Simulation summary

Compound	Symmetry	Theory	Remark	E_form [eV/atom]
WCr4Al	F-43m	RPA@PBEsol	doubtful: it includes the strain energy of another functional's geometry	0.01
RaIrPtO6	P-31c	DFT-PBEsol	-	-1.21
Cs3O4F	I4/mmm	DFT-r2SCAN	-	-1.33
ScSi2 (scandium disilicide)	P6/mmm	RPA@r²SCAN	-	-0.26
Ca5Te4Se	C2/m	DFT-PBEsol	-	-1.72
Cd6SSe2Te3	Pmm2	PET-OMAD-S (machine-learned potential)	-	-0.46
Ba2MgAs2	Ibam	PET-OMAD-S (machine-learned potential)	-	-1.02
In2Al4N3As3	P3m1	DFT-r2SCAN	-	-0.42
CH4 (methane)	I-43m	r²SCAN+D3(BJ)	-	-0.28
Ba2CdPBi	Cmc21	MACE-MPA-0+D3(BJ) (machine-learned potential)	-	-0.78
MnPtAu2	P4/mmm	DFT-r2SCAN	not the ground state	-0.34
Co3AgCu4	P2/m	mBEEF	doubtful: it includes the strain energy of another functional's geometry	0.16
Ti2SiWC4	P3m1	MACE-MPA-0 (machine-learned potential)	-	-0.03
Ti2Rh4Ni2B	I4/mmm	DFT-r2SCAN	-	-0.66
CrMn2	Fd-3m	MS2	-	0.30
La3Ag3Bi4	I-43d	AM05	doubtful: it includes the strain energy of another functional's geometry	-0.67